{"compound": "Ac₂NaCsO₄", "space_group": "Cmcm", "method": "r²SCAN", "field gradient Vzz (Cs) [×10²¹ V/m²]": 6.12, "field gradient's asymmetry (Cs)": 0.37, "quadrupole coupling size (Cs) [MHz]": 0.508, "highest NQR line (Cs) [MHz]": 0.107, "field gradient Vzz (Na) [×10²¹ V/m²]": 1.83, "field gradient's asymmetry (Na)": 0.63}